DFT results

According to DFT (r2SCAN), Mn diffusing along the Σ7 (321) grain boundary with symmetric tilt about [-111] in face-centred cubic Cu (remark: this method missed its lab check) has an energy barrier for migration along [-111] of the pair formed by Mn on a Cu site and a Cu vacancy of 1.14 eV, an energy barrier for migration along [1-45] of the pair formed by Mn on a Cu site and a Cu vacancy of 1.14 eV, a Mn interstitial(cy) migration barrier along [-111] of 1.21 eV and a Mn interstitial(cy) migration barrier along [1-45] of 1.21 eV. At the DFT (r2SCAN) level, Mn diffusion along the Cu(111)/Al-terminated α-Al2O3(0001) coincidence interface (domain-matched at 13:4 surface unit cells, 13.9° twist, Al2O3 carrying strains of -4.2% and -4.2%) (remark: this method missed its lab check; an idealized interface; the cell's two interfaces act on each other across the thin layer) shows an energy barrier for migration along [-101] of the pair formed by Mn on a Cu site and a Cu vacancy of 1.60 eV, an energy barrier for migration along [1-21] of the pair formed by Mn on a Cu site and a Cu vacancy of 1.60 eV, a Mn interstitial(cy) migration barrier along [-101] of 1.23 eV and a Mn interstitial(cy) migration barrier along [1-21] of 1.23 eV.